{"formula": "trigonal ordered Sc0.5In0.25Ga0.25N", "sg": "#156", "case": "+0.8% axial strain in the [0001] direction", "xc": "MACE-MPA-0+D3(BJ) (machine-learned potential)", "V/N [Å^3/atom]": 13.8}